First-principles data

| crystal | case | functional | remark | lowest formation energy plus long-range migration barrier (charge +1) [eV] |
|---|---|---|---|---|
| hydrogen interstitial defect in a-Ga-Zn-O, Ga/Zn = 5/1 | 174-atom supercell, sample 6, EF at the CBM, referenced to ½H2 | HISS | a learned potential made the glass; the activation energy is too high, to judge by measurements | 1.50 |